Li6Al7O14 (space group No. 148) | r2SCAN | formation energy per atom -2.9 eV per atom
Sr4TiN4 (space group No. 215) | HSEsol | magnetic moment 0.0 Bohr magnetons per atom
Cr22VReO72 (space group No. 6) | r²SCAN+rVV10 | volume 14 Å³/atom
SrBr2(211) (space group No. 205) | r²SCAN+rVV10 (remark: perhaps lowered by a distortion) | γ_surf 0.3 J/m^2
RhTaO4 (space group I41md) | HSE06 | calculated band gap 2.7 eV
La23CmCu24Bi32 (space group I-4) | r²SCAN+rVV10 | formation energy per atom -0.8 eV per atom
ZrTi2N (space group Cmmm) | r2SCAN | calculated density 5.51 g/cc | energy above the lowest-energy combination of other phases -13 meV atom⁻¹ | energy of cohesion 6.07 eV per atom | density of states at the Fermi energy 0.37 per eV per atom
Li3VO4 (space group Pmn21), (230) surface | r2SCAN | γ_surf 0.6 J/m^2
As2S3 (space group No. 206) | HSE06 | calculated minimum direct energy gap 2.64 eV; vs measured: As2S3 (phase not stated): smallest direct gap 2.9 eV (single crystal, 10 K, strong direct-transition edge, optical absorption)
NaY4Th3As6Te2 (space group No. 166) | r2SCAN | surface energy of the most stable facet and termination 0.44 J/m^2 | work function of the most stable termination of the lowest-energy surface 1.99 eV
Fe2Al2N(110) (space group No. 115) | r2SCAN | γ_surf 1.6 J/m^2
V4Mo3Tc(100) (space group No. 139) | r2SCAN | vacuum work function 4.6 eV
KSc3Zr2Os2Ir2Au2 (space group No. 123) | PBEsol | calculated band gap 0.0 eV
MgSnO2(OH)2 (space group No. 12) | r²SCAN+rVV10 | magnetic moment 0.0 Bohr magnetons per atom
In3PS3 (space group No. 31) | HSE06 | valence-band Nv*K* at the HSE06 level 2.5 | minimum effective mass of holes over all directions at the HSE06 level 0.52 m0 | minimum vertical separation between the two highest valence bands near the VBM (HSE06) 0.03 eV | assured HSE06 complexity factor for holes 2.5 | assured hole DOS mass mdh calculated with the HSE06 hybrid functional 2.51 m0
NaAg3Ge2O6 (space group No. 182), gap: HSE06, wavelength: 589, thickness: 500 | r²SCAN with independent particles and HSE06's gap, where absorption reaches 1 per μm (remark: by direct transitions alone, 1.58 eV above the indirect gap) | absorption onset (α = 1 μm⁻¹) 3.39 eV
Nb2WMo2O14 (space group No. 8) | HSE06 | calculated band gap 3.2 eV
Mn3Ga2C (space group No. 213) | r2SCAN | calculated density 7.40 g/cc | energy above the lowest-energy combination of other phases 47 meV atom⁻¹ | energy of cohesion 3.98 eV per atom | density of states at the Fermi energy 0.27 per eV per atom
Nb2SiCAs2 (space group No. 115) | r2SCAN | formation energy per atom -0.2 eV per atom
Sc3Zn3N (space group Fd-3m) | r2SCAN | calculated density 5.31 g/cc | energy above the lowest-energy combination of other phases -3 meV atom⁻¹ | energy of cohesion 3.96 eV per atom | density of states at the Fermi energy 0.41 per eV per atom
Hf3TaWSi3N(11-20) (space group No. 188) | r2SCAN | γ_surf 2.3 J/m^2
LiScNbAl (space group No. 216) | r2SCAN | formation energy per atom 0.0 eV per atom
LaAlN2 (space group No. 122) | HSE06+D3 | magnetic moment 0.0 Bohr magnetons per atom
Li2Y14IrO14I7Br12 (space group No. 2) | r2SCAN | calculated minimum direct energy gap 1.47 eV